Crystal & Space group & Case & Theory & Result \\
\hline
trigonal Mg$_7$In$_2$ & No. 162 & neutral interstitial hydrogen (H$_\text{i}$), In-rich case, periodic cell with 27 atoms & MACE-MPA-0 (machine-learned potential) & formation energy -0.15 eV \\
tetragonal Y$_4$ZnSe$_3$ & No. 139 & - & hybrid DFT (HSE06) & density of states within about 0.4 eV of the Fermi level 0.368 states/eV per atom \\